Formula	Method	Remark	log₁₀(k_−1/s⁻¹), reverse step, per site with θ = 1 for each reacting adsorbate, T = 300 °C
dissociation of adsorbed CH3NH into adsorbed CH3 and NH on the Si-terminated C54 TiSi2(111) surface	harmonic transition-state theory on RPBE//rev-vdW-DF2	a lower minimum than the products' lies just after the saddle	-4.1